Computed values

reaction SiHN(C(CH3)(NCH3))(CH3)* → Me-amd* + SiH* on Sc/Si-terminated ScSi(010) (axes c < a < b), Me-amd: N,N'-dimethylacetamidinate; harmonic transition-state theory on RPBE//rev-vdW-DF2 (remark: the program warned about an electronic state); log₁₀ of the forward rate constant kf (s⁻¹) at 200 °C 12.8; log₁₀ of the forward rate constant kf (s⁻¹) at 300 °C 12.8; log₁₀ of the forward rate constant kf (s⁻¹) at 400 °C 12.8; log10(k_rev/s⁻¹) at 300 °C, per site at unit coverages -0.2
dissociative ionization of gas-phase ZrClI by electron impact to give ZrCl⁺ + I + 2e⁻; PBE0-D3(BJ)//ωB97X-D3(BJ) (remark: not checked against measurements); thermochemical onset at 0 K 10.48 eV
ordered Hf0.5Zr0.5O2 in P-1, Bi-for-Hf substitution (Bi_Hf), ordered alloy, elemental reference states for all atomic chemical potentials; r2SCAN with HSE06 band edges (remark: not checked against measurements); ΔHf (EF = E_VBM + Eg/2) 8.43 eV; favoured charge state with the Fermi energy at the middle of the band gap -1 e
an O vacancy near the interface of amorphous Al2O3 on amorphous In3GaZn2O8, 6.6 Å into the amorphous In3GaZn2O8 from interface 2, total charge 0, reaction: the O vacancy + H2 → 2 H on its cations; DFT (r2SCAN) (remark: one path at one site in one model; the H2 is bound to the site; an end point may not be fully relaxed; not checked against measurements); energy change from the isolated neutral site and gaseous H2 to the final state 0.62 eV